First-principles data

crystal & case & theory & remark & vertical trap level E$_T$ − E$_V$(a-InGaZnO$_4$) for charge +2 → +1 [eV] & Franck-Condon relaxation energy in charge state +1 after the vertical transition from +2 [eV] & configuration coordinate displacement ΔQ for the +2/+1 transition [amu^½ Å] \\
\hline
interstitial O atom in the vicinity of the a-Al$_2$O$_3$/a-InGaZnO$_4$ interface & 1.5 Å into the amorphous InGaZnO4 from interface 1, bonded to 1 O at charge +2, bonded to 1 Al + 1 Ga at charge -2 & HSE & one site in one model; the glass itself may hold the carrier; includes a wider rearrangement of the stack; not converged with the cell's size; this method missed its lab check; includes rebonding & 2.81 & 1.98 & 23.5 \\